Calculated properties

Na₂SrCdSb₂ (Pmc2₁) by DFT-r2SCAN -> volume 30 Å³/atom
Sr4N2HCl (R-3m) by r2SCAN+rVV10 -> calculated band gap 2.2 eV
Y₅Ru₂ (C2/c) by r2SCAN+rVV10 -> density 5.97 g/cm³, energy above competing phases -7 meV/atom, cohesive energy 5.32 eV/atom, states at Fermi level 0.76 per eV per atom
RbCu₄PoS₂ (P4/mmm) by phonons alone in r2SCAN, at 300 K -> mean free path of electrons at 300 K in r2SCAN 7.4 nm
Li(NH₃)I (Cmc2₁) by at 532 nm, r2SCAN carried to HSE06's gap by Miller's rule -> largest d for like polarisations at 532 nm 2.03 pm/V, powder's d at 532 nm 1.15 pm/V, phase-matched d²/n³ at 532 nm 0.00 pm²/V², phase-matched effective d at 532 nm in the best direction 0.00 pm/V
BiThTe (P4/nmm) by optB86b-vdW -> energy of formation -0.9 eV/atom
YSiBr (P-3m1) by r2SCAN+rVV10 -> calculated band gap 0.0 eV
GaSbO4 (Cmmm) by DFT-r2SCAN -> energy of formation -1.8 eV/atom
La₂NH (R-3m) by DFT-r2SCAN -> density 6.58 g/cm³, energy above competing phases 20 meV/atom, cohesive energy 4.79 eV/atom, states at Fermi level 0.45 per eV per atom
Rb₂SnBr₄ (Cmce) by r2SCAN+rVV10, averaged at 300 K -> mean hole mass 0.24 mₑ
Li2ZnGe3 (Pmn21) by DFT-r2SCAN -> density 4.86 g/cm³, energy above competing phases 26 meV/atom, cohesive energy 2.94 eV/atom, states at Fermi level 0.07 per eV per atom
LiAg₆In (Fm-3m) by DFT-r2SCAN -> density 9.12 g/cm³, energy above competing phases 17 meV/atom, cohesive energy 2.74 eV/atom, states at Fermi level 0.21 per eV per atom